Calculated properties

Cr-doped tetragonal (P42/nmc) Hf0.5Zr0.5O2 with Cr on 6.25% of cation sites and compensating vacancies on 1.56% of O sites, 0 GPa, Hf15Zr15Cr2O63 quasirandom supercell, single configuration; r2SCAN+rVV10 (remark: the tetragonal cell is distorted, and is tetragonal only on average); mean Bader charge on Cr atoms 1.87 e; mean Bader charge on Hf atoms 2.73 e; mean Bader charge on Zr atoms 2.70 e; mean Bader charge on O atoms -1.35 e